Calculated properties

1. In3AlAs4 [#215], Mg on the Al site, chemically ordered alloy: r2SCAN+rVV10 Bader charge on Mg for defect charge state q = -1 1.59 e
2. reactant complex of the gas-phase reaction Hf(CH3O)3Cp + SiH(NH2)3 → HfH(CH3O)3 + Si(NH2)3(cyclo[CHCHCHCHCH]), singlet; second reactant: a molecular model of a hydride on nitride; surface modeled: silicon nitride: ωB97X-D3(BJ) Si-C bond distance (bond that forms during the reaction) 3.60 angstrom, Si-C Mayer bond order (bond formed by the reaction) 0.00
3. Si [#227], sheared along [1-10] on (110), cell otherwise free to relax: DFT (r2SCAN) minimum eigenvalue of the acoustic tensor at 28% shear strain 7.9 GPa
4. gas-phase dissociation RhCp(CO)(NCMe)⁻ (rearranged) → RhCp(CO)⁻ + MeCN, NCMe: acetonitrile: ωB97M-V//ωB97X-D3(BJ) (remark: not checked against measurements) E_diss at 0 K 0.35 eV